clean (-111)-oriented monoclinic HfO2 surface, surface Hf atom (bonded to 6 O, and to F of the adsorbate; 1.1 Å below the adsorbate-free surface's top heavy atom; one of 2 alike) beside intact adsorbed MoF6, coverage 0.76 per nm²
functional: PBEsol ΔSCF on r²SCAN+rVV10 geometries
remark: its lab check passed, but had no case like this; at best metastable, as a reacted form is lower; less sure for a transition metal in a compound
Hf 4f7/2 binding energy shift relative to the substrate peak: 0.23 eV